{"compound": "amorphous Ga-Zn-O with Ga:Zn = 5:1", "system": "Ga atom (neighbours O at 1.83, 1.83, 1.85 and 1.86 Å; nearest metal Ga at 3.01 Å; 4.53 Å from the defect) at an O vacancy holding one H (charge 0; as H on metal; the missing O was bonded to 3 Ga; nearest metals Ga at 1.6 Å, Ga at 1.7 Å, Ga at 2.3 Å, Ga at 3.3 Å and Ga at 3.4 Å)", "method": "r2SCAN meta-GGA", "remark": "not checked against measurements; a learned potential made the glass; this method's Ga and In couplings were 30 to 70% too small in two measured radicals; the isotropic part lacks core polarization; this form is never the stable one in HSE06", "isotropic component of the ⁶⁹Ga hyperfine coupling tensor [MHz]": 39.4, "smallest-magnitude principal value of the ⁶⁹Ga hyperfine tensor [MHz]": 37.9, "principal ⁶⁹Ga hyperfine coupling constant of intermediate magnitude [MHz]": 38.1, "largest-magnitude principal value of the ⁶⁹Ga hyperfine tensor [MHz]": 42.1}